Re [P6$_{3}$/mmc], isolated 0.22 nm thick (0001) slab, 1 atomic layer, 300 K, current along [11-20]
functional: PBEsol on rescaled r²SCAN geometries
remark: not checked against measurements; the relaxation wasn't fully converged
G$_{ball}$/W: 10.6 G₀/nm
area-specific ballistic conductance G$_{bal}$/A: 3.69 ×10¹⁵ S/m²
ballistic conductance per unit area normalised by its bulk value: 3.20
bulk-normalized conductivity (CRTA, same τ as bulk): 4.31
relative contribution of the majority spin channel to the total ballistic conductance: 50 %

Ir [Fm-3m], isolated 5.01 nm thick (100) slab, 26 atomic layers, 300 K, current along [001]
functional: PBEsol + non-self-consistent spin-orbit coupling on rescaled r²SCAN geometries
remark: not checked against measurements
ballistic conductance per unit width for a Fermi level shift of -0.2 eV: 101 G₀/nm
ballistic conductance per unit width for a Fermi level shift of -0.1 eV: 102 G₀/nm
ballistic conductance per unit width for a Fermi level shift of +0.1 eV: 104 G₀/nm
ballistic conductance per unit width for a Fermi level shift of +0.2 eV: 105 G₀/nm

TaN [Fm-3m], free-standing 1.76 nm thick (100) film, 8 atomic layers, 300 K, current along [011]
functional: r2SCAN meta-GGA
remark: not checked against measurements
G$_{ball}$/W: 26.8 G₀/nm
area-specific ballistic conductance G$_{bal}$/A: 1.18 ×10¹⁵ S/m²
ballistic conductance per unit area normalised by its bulk value: 0.717
bulk-normalized conductivity (CRTA, same τ as bulk): 0.571

OsAl [Pm-3m], isolated 0.78 nm thick (111) slab, 9 atomic layers, both faces Al-terminated, 300 K, current along [10-1]
functional: RPBE on rescaled r²SCAN geometries
remark: not checked against measurements
ballistic conductance per unit width for a Fermi level shift of -0.2 eV: 8.53 G₀/nm
ballistic conductance per unit width for a Fermi level shift of -0.1 eV: 6.79 G₀/nm
ballistic conductance per unit width for a Fermi level shift of +0.1 eV: 7.74 G₀/nm
ballistic conductance per unit width for a Fermi level shift of +0.2 eV: 7.25 G₀/nm

Pd2Al3 [P-3m1], free-standing 0.52 nm thick (0001) film, 5 atomic layers, both faces Al-terminated and cut 1.02 Å above the next Pd layer, 300 K, current along [1-100]
functional: PBEsol on rescaled r²SCAN geometries
remark: not checked against measurements
ballistic conductance per unit width for a Fermi level shift of -0.2 eV: 5.66 G₀/nm
ballistic conductance per unit width for a Fermi level shift of -0.1 eV: 5.31 G₀/nm
ballistic conductance per unit width for a Fermi level shift of +0.1 eV: 4.04 G₀/nm
ballistic conductance per unit width for a Fermi level shift of +0.2 eV: 3.61 G₀/nm

Pt$_{2}$Al$_{3}$ [P-3m1], isolated 1.06 nm thick (01-12) slab, 15 atomic layers, 300 K, current along [01-1-1]
functional: r2SCAN meta-GGA
remark: not checked against measurements
G$_{ball}$/W: 3.14 G₀/nm
area-specific ballistic conductance G$_{bal}$/A: 0.230 ×10¹⁵ S/m²
ballistic conductance per unit area normalised by its bulk value: 0.523
bulk-normalized conductivity (CRTA, same τ as bulk): 0.271

HfN [Fm-3m], isolated 0.9 nm thick (100) slab, 4 atomic layers, 300 K, current along [001]
functional: PBEsol + non-self-consistent spin-orbit coupling on rescaled r²SCAN geometries
remark: not checked against measurements
G$_{ball}$/W: 10.7 G₀/nm
area-specific ballistic conductance G$_{bal}$/A: 0.925 ×10¹⁵ S/m²
ballistic conductance per unit area normalised by its bulk value: 0.881
bulk-normalized conductivity (CRTA, same τ as bulk): 0.736

Al3Sc [Pm-3m], free-standing 1.3 nm thick (110) film, 9 atomic layers, both faces Al-terminated, with 4.2 O atoms/nm² adsorbed in an ordered layer on the top face, 300 K, current along [001]
functional: PBEsol on rescaled r²SCAN geometries
remark: not checked against measurements
ballistic conductance per unit width for a Fermi level shift of -0.2 eV: 8.50 G₀/nm
ballistic conductance per unit width for a Fermi level shift of -0.1 eV: 8.55 G₀/nm
ballistic conductance per unit width for a Fermi level shift of +0.1 eV: 6.76 G₀/nm
ballistic conductance per unit width for a Fermi level shift of +0.2 eV: 6.81 G₀/nm

CoSi$_{2}$ [Fm-3m], isolated 1.13 nm thick (110) slab, 6 atomic layers, with 5 N atoms/nm² adsorbed in an ordered layer on the top face, 300 K, current along [1-10]
functional: r2SCAN meta-GGA
remark: not checked against measurements; the adsorbed layer is unstable against desorbing as molecules
ballistic conductance per unit width for a Fermi level shift of -0.2 eV: 8.35 G₀/nm
ballistic conductance per unit width for a Fermi level shift of -0.1 eV: 7.69 G₀/nm
ballistic conductance per unit width for a Fermi level shift of +0.1 eV: 7.20 G₀/nm
ballistic conductance per unit width for a Fermi level shift of +0.2 eV: 8.01 G₀/nm